Simulation summary

r2SCAN gives Si at infinite dilution in Ta3B2 (P4/mbm) (remark: it replaces B; with a chemical potential of -1.85 eV for the replaced atom) a heat of solution from its element of -1.15 eV.
r2SCAN gives a dilute Sn solute in FeIr3 (Pm-3m) (remark: it replaces Ir; with a chemical potential of -0.03 eV for the replaced atom) a heat of solution from its element of 0.31 eV.
r2SCAN gives Ga at infinite dilution in LaIrSi (P213) (remark: it replaces Si; with a chemical potential of -1.7 eV for the replaced atom) a heat of solution from its element of -0.71 eV.
r2SCAN predicts that a dilute Hf solute in hcp Re (P63/mmc) (remark: it replaces Re) has a heat of solution from its element of 0.70 eV, a heat of solution at saturation of 2.38 eV, a change of volume of 6.3 Å³ per solute atom and a strongest binding with a neighbouring vacancy of 0.51 eV.
r2SCAN gives Pd at infinite dilution in Ti2AlC MAX phase (P63/mmc) (remark: it replaces Al; with a chemical potential of -0.83 eV for the replaced atom) a heat of solution from its element of -0.28 eV.
r2SCAN gives dilute B at the Ge position in Y5Ge3 (P63/mcm) (remark: with a chemical potential of -2.47 eV for the replaced atom) a heat of solution from its element of 0.05 eV.
r2SCAN gives Pd at infinite dilution in ZrSn2 (Fddd) (remark: it replaces Sn; with a chemical potential of -0.11 eV for the replaced atom) a heat of solution from its element of 0.37 eV.
r2SCAN predicts that dilute Sc at the W position in hexagonal tungsten mononitride (P-6m2) (remark: with a chemical potential of 0.0 eV for the replaced atom) has a heat of solution from its element of -4.94 eV.
r2SCAN gives Ga at infinite dilution in Ti2Ge3Si (C2221) (remark: it replaces Si; with a chemical potential of -0.27 eV for the replaced atom) a heat of solution from its element of -0.15 eV.
r2SCAN predicts that As at infinite dilution in B2 iron rhodium (Pm-3m) (remark: it replaces Fe; with a chemical potential of -0.46 eV for the replaced atom) has a heat of solution from its element of -0.42 eV.
r2SCAN gives a dilute F solute on O's site in IrO2 (P42/mnm) (remark: with a chemical potential of -1.42 eV for the replaced atom) a heat of solution from its element of -1.29 eV.
r2SCAN gives a dilute Ca solute in ScMn6Sn6 (P6/mmm) (remark: it replaces Sc; with a chemical potential of -1.42 eV for the replaced atom) a heat of solution from its element of -1.42 eV.